Rh(100) with adsorbed OCHCHCO
functional: detailed balance with unit sticking on r²SCAN+rVV10//rev-vdW-DF2
remark: the same calculation in rev-vdW-DF2 missed its lab check on binding energies
log10 k_des(200 °C) in s⁻¹: -17.6
log10 k_des(300 °C) in s⁻¹: -11.2
log10 k_des(400 °C) in s⁻¹: -6.7

SiF4 adsorbate on the Si termination of HfSi(210) (axis convention b < c < a)
functional: detailed balance with unit sticking on rev-vdW-DF2
remark: this method missed its lab check on binding energies
log10 k_des(200 °C) in s⁻¹: 11.7
log10 k_des(300 °C) in s⁻¹: 12.2
log10 k_des(400 °C) in s⁻¹: 12.5

adsorbed HF on the Al-terminated ZrAl3(110) slab in the D0₂₃ structure
functional: detailed balance with unit sticking on RPBE//rev-vdW-DF2
remark: the same calculation in rev-vdW-DF2 missed its lab check on binding energies; some starts fell apart, so it may be short-lived
log10 k_des(200 °C) in s⁻¹: 13.7
log10 k_des(300 °C) in s⁻¹: 13.8
log10 k_des(400 °C) in s⁻¹: 13.8

Ir(100) with adsorbed Ir(CH2CHCH2)(CO)3
functional: detailed balance with unit sticking on rev-vdW-DF2
remark: this method missed its lab check on binding energies
log10 k_des(200 °C) in s⁻¹: -34.2
log10 k_des(300 °C) in s⁻¹: -24.8
log10 k_des(400 °C) in s⁻¹: -18.2